Simulation summary

Sr$_3$Ga$_2$Al$_3$ (P6$_3$/mmc) by DFT (r2SCAN) => Ga–Al nearest-neighbor distance 2.69 Å, Sr–Ga nearest-neighbor distance 3.25 Å